Ge3Sb2Se2STe3 (Cm) by r2SCAN -> Se–neighbour distance averaged over the 2 closest atoms 2.634 angstrom, S–neighbour distance averaged over the 2 closest atoms 2.695 angstrom